DFT results

formula, space group, system, theory, remark, result
BSi₂, I4₁/amd, spin-orbit: if heavy, r²SCAN with the coupling to phonons, -, "Sommerfeld coefficient γ (r2SCAN, SOC-corrected where applicable) 2.18 mJ/(mol K²)"
Zn(OH)₂·H₂O, P31c, -, r²SCAN, -, density 2.21 g/cm^3; energy relative to competing phases 42 meV atom⁻¹; E_coh 3.57 eV atom⁻¹
Ta3NbC4, R-3m, -, r²SCAN, -, net spin moment 0.0 μB per atom
MgZnBe2Te4, I-4, -, r²SCAN, -, ε∞ (r2SCAN) 6.65
(403̄) Al₇Ga₄MgNb₃O₂₄ surface, Cm, -, r²SCAN, may be polar, surface formation energy 1.2 J m-2
TiV3O, P4/mmm, (103) surface, GGA-PBEsol, perhaps lowered by a distortion, surface formation energy 3.8 J m-2
epsilon-Ag₃Sn, Pmmn, -, "the Boltzmann equation for a metal (on r²SCAN's electron-phonon coupling, with PBEsol's spin-orbit correction)", -, "electronic mean free path ℓ at T = 300 K from r²SCAN, with any spin–orbit coupling correction included 13.1 nm; phonon contribution to the electrical resistivity at 300 K at the r2SCAN level, with any spin-orbit coupling (SOC) correction included 10.01 μΩ cm; r2SCAN resistivity of a square wire of width 8 nm at 300 K, including any spin-orbit correction 19.7 μΩ cm; electron mean free time in the Drude model at 300 K 11.5 fs; resistivity along the most resistive direction divided by that along the least resistive (r²SCAN, any spin-orbit correction included) 1.43; phonon-limited resistivity at 300 K along the most conductive direction (r2SCAN, with any spin-orbit correction) 8.30 μΩ cm"
B₂CNd, P4₂/mbc, -, r²SCAN, 4f levels left out, calculated electronic band gap 0.0 eV
MgNi₄As₂ (magnesium nickel arsenide), P4₂/mnm, -, r²SCAN, -, minimum over directions of the r2SCAN phonon-limited resistivity ρ at 300 K 22.51 μΩ cm
AgCd3, I4/mmm, (112) surface, r²SCAN, -, WF 4.2 eV
ZnIn₂Ga₂O₇ (zinc indium gallium oxide), P6₃mc, -, GGA-PBEsol, -, density 6.51 g/cm^3; energy relative to competing phases 31 meV atom⁻¹
(0001) intermetallic DyNi₃Al₉ surface, R32, "different cut, spin-unpolarized", r²SCAN, -, surface formation energy 1.8 J m-2
V₃WS₆ (vanadium tungsten sulfide), P6₃22, -, r²SCAN+rVV10, -, B0 89 GPa
LaOSi, P3̄m1, -, r²SCAN, -, density 5.03 g/cm^3; energy relative to competing phases 200 meV atom⁻¹; E_coh 5.93 eV atom⁻¹; density of states at the Fermi level 0.25 per eV per atom
YPd2Au, P4/mmm, -, r²SCAN+rVV10, -, net spin moment 0.0 μB per atom
MoRuGa₂Si₂ (molybdenum ruthenium gallium silicide), F222, -, r²SCAN, -, volume 14 Å³/atom